- adsorbed Si(CH3)3(OC(CH3)(CHC(CH3)(O))) on ruthenium (0001): rev-vdW-DF2 minimum adsorbate–surface C–Ru distance 2.13 Å, minimum adsorbate–surface O–Ru distance 2.15 Å, maximum C-C bond length within the adsorbate 1.51 Å, longest intra-adsorbate C-O bond length 1.44 Å, adsorbate O–Si bond length 1.72 Å, longest intra-adsorbate Si-C bond length 1.87 Å